crystal; space group; system; functional; remark; result; experiment
Li2WO4-IV; C2/c; (001) surface, 12.5 Å film; HSE06; -; surface energy γ 0.40 J m-2; -
intermetallic Au4Ag3; #71; (110) surface plane, 11.7 Å film; r2SCAN; -; work function Φ 4.81 eV; -
alpha-lead monoxide; -; Ni replacing Pb, 1 in 16; SCAN+rVV10; doubtful: it includes the strain energy of another functional's geometry; substitution energy 0.62 eV; -
Nb2VC2 (niobium vanadium carbide); #127; -; r2SCAN-L; -; average volume per atom 11.2 Å3/atom; -
scandium monosilicide; #62; -; WC; -; calculated band gap 0.00 eV; ScSi (Cmcm): band gap = 0 eV (metallic, no gap)
intermetallic MnIr2Al3; #123; (101) surface plane, 11.2 Å film; PBEsol; -; "density of states N(E) averaged over approximately E_F ± 0.2 eV 0.526 states/eV per atom; spin polarisation near the Fermi level -41.49 %; highest spin magnetic moment among all atomic sites 2.812 μ_B"; -
Ca3PdCu; P21/m; (010) surface, 8.3 Å film; HSE06; doubtful: it includes the strain energy of another functional's geometry; surface energy γ 0.69 J m-2; -
cubic antiperovskite Ca3GeO; Pm-3m; Cl substituting for Ge, 1 in 8; HSE06; doubtful: differences from other cells or methods may come from unequal k-meshes, smearings or other settings; substitution energy 1.79 eV; -
intermetallic ScZnGaAl; #47; neutral Al on the Ga site, 32-atom cell; SG4; -; density of states N(E) averaged over approximately E_F ± 0.4 eV 0.320 states/eV per atom; -
ordered In0.6Ga0.4Te; #12; (100) surface plane, 10.9 Å film; LDA; doubtful: it includes the strain energy of another functional's geometry; surface energy γ 0.52 J m-2; -
Al3As4In2P; #8; -; PBEsol; -; E_form -0.35 eV atom⁻¹; -
AsBa2MgSb; -; (100) surface slab, about 10 Å thick (on the ordered crystal's own axes), with Sr for the outermost Ba; HSE06; -; ionization potential (IP) 3.94 eV; -
intermetallic Sr2CuAu3Sn4; #1; -; SevenNet-0 (machine-learned potential); -; incompressibility 55 GPa; -
Y2CuO4; Cmce; -; SevenNet-l3i5 (machine-learned potential); -; E_form -2.67 eV atom⁻¹; -
SmCoGe (samarium cobalt germanide); -; (100) surface slab, about 11 Å thick, with Si for the outermost Ge; PBEsol; doubtful; net magnetization 1.80 μB/atom; -
MoWRe2S4Te4; Cm; -; HSE12s; -; calculated band gap 0.00 eV; -
MgY2N (magnesium yttrium nitride); #194; Ni replacing Mg, 1 in 8; PBEsol; -; density of states N(E) averaged over approximately E_F ± 0.4 eV 0.822 states/eV per atom; -
intermetallic Zr2NbIn; -; (110) surface slab, about 12 Å thick; HSE06; -; calculated band gap 0.00 eV; -
211 MAX phase AlCNb2; -; Li replacing Al, 1 in 8; PBEsol; doubtful; substitution energy 1.70 eV; -
Sc2RuAl3; P63/mmc; Cd substituting for Al, 16.7% Cd; vdW-DF-cx; doubtful: the average over energy may be far from the value at the Fermi level itself, and can even change the other way; density of states N(E) averaged over approximately E_F ± 0.4 eV 0.667 states/eV per atom; -
intermetallic CaNi2Ga; #194; -; vdW-DF2; -; density of states N(E) averaged over approximately E_F ± 0.2 eV 0.599 states/eV per atom; -
AuCuF6 (gold copper fluoride); #148; -; HSE06; doubtful; "calculated max. energy gap near E_F 0.329 eV; calculated ε(lowest unoccupied) − ε(highest occupied) 0.329 eV"; -
HfRhNiSn; F-43m; (110) surface, 9.0 Å film; SevenNet-0 (machine-learned potential); -; surface energy γ 0.89 J m-2; -
magnesium telluride; #216; -; r2SCAN; -; a-axis lattice constant 6.465 Å; a = 6.42 Å (zincblende)
Ti2W2C3 (titanium tungsten carbide); #12; (001) surface plane, 10.3 Å film; HSE06; -; calculated band gap 0.00 eV; -
C4Hf2SiZr; #156; In replacing Si, 1 in 4; r2SCAN; -; "total magnetic moment per cell 0.922 μ_B; highest spin magnetic moment among all atomic sites 0.217 μ_B"; -
Ag3CdBi8S15; P1; close pair; CHGNet 0.3.0 (machine-learned potential); -; pair interaction energy E_int (negative values indicate attraction) -0.054 eV; -
Mo3ReS6Te2; #25; Cl replacing S (site 2 of 3), 8.33% Cl; r2SCAN+D3(BJ); -; density of states N(E) averaged over approximately E_F ± 0.4 eV 0.221 states/eV per atom; -
Ba2MgAu6Al; -; (11-20) film, about 10 Å thick (on the ordered crystal's own axes); PBEsol; -; density of states N(E) averaged over approximately E_F ± 0.2 eV 0.413 states/eV per atom; -
BaNb5O8 (barium niobium oxide); #83; -; HISS; -; density of states N(E) averaged over approximately E_F ± 0.4 eV 0.123 states/eV per atom; -
ReSTe; #2; nanosheet, 2 layers; HSEsol; -; electron affinity (EA) 3.93 eV; -
GeSc4SnTe8; #21; -; SevenNet-l3i5 (machine-learned potential); -; average volume per atom 30.6 Å3/atom; -